Computed values

Ba₂SnAl (Cm, no. 8) by vdW-DF => density of states within about 0.4 eV of the Fermi energy 0.575 states/eV per atom